We ran PBEsol on Rh substituting for Ir (site 1 of 3) in Ga3Ir4NiY2 (No. 21) (sublattice concentration 1/12) and found that its substitution energy is -0.29 eV.